First-principles data

Within a mean-field microkinetic model on rev-vdW-DF2 (worse than guessing on published processes), thermal ALD of Mo on Mo(110) from MoOCl4, then HCHO (doses: 10 Pa for 2 s then 100 Pa for 10 s, with 5 s purges) (remark: this model missed its lab check; saturation is unsure, as dense layers rebuild the surface; no growth of Mo, with solid MoCl2 favoured; that may be false, as this functional puts deposition too far uphill; not yet steady) is found to have a net growth per cycle of molybdenum at a deposition temperature of 100 °C of 0.00 atoms/nm². MoI₄/Si₃H₈ thermal ALD of MoSi₂ (MoI₄ dosed first) on Si-terminated t-MoSi₂(112) (t = tetragonal) (doses: 10 Pa for 2 s then 100 Pa for 10 s, with 5 s purges) was studied in a mean-field microkinetic model on rev-vdW-DF2 (worse than guessing on published processes) (remark: this model missed its lab check; growth from the precursor alone may be false; some by-products' volatility is assumed; saturation is unsure, as dense layers rebuild the surface; unlimited, CVD-like growth from an endless supply of gas, with solid MoI2 favoured; the amount may depend on the film's assumed reach), where its net growth per cycle of molybdenum at a deposition temperature of 400 °C equals 30 atoms/nm² and its net growth per cycle of silicon at a deposition temperature of 400 °C equals 61 atoms/nm². Within a mean-field microkinetic model on RPBE//rev-vdW-DF2 (worse than guessing on published processes), thermal ALD of Mo3Si on Si-terminated Mo3Si(110) from MoH2Cp2, then SiH3Cl (doses: 10 Pa for 2 s then 100 Pa for 10 s, with 5 s purges) (remark: this model missed its lab check; growth from the precursor alone may be false; the model has no sink for the precursor's carbon, so any that stays limits growth; no growth of Mo3Si; that may be false, as this functional puts deposition too far uphill) is found to have a net growth per cycle of molybdenum at a deposition temperature of 100 °C of 0.00 atoms/nm², a net growth per cycle of silicon at a deposition temperature of 100 °C of 0.00 atoms/nm², a net growth per cycle of molybdenum at a deposition temperature of 200 °C of 0.00 atoms/nm² and a net growth per cycle of silicon at a deposition temperature of 200 °C of 0.00 atoms/nm².